| compound | system | theory | remark | ionisation energy of occupied level 37, counted from the highest, degenerate levels grouped [eV] |
|---|---|---|---|---|
| gaseous Cu(OH)(Me-amd) | name: (N,N'-dimethylacetamidinato)(hydroxo)copper | G0W0@ωB97X-D3(BJ)//ωB97X-D3(BJ) | not checked against measurements | 29.4 |